Simulation summary

- W3Cr (space group Pm-3n): r2SCAN formation energy from the elements 0.20 eV atom⁻¹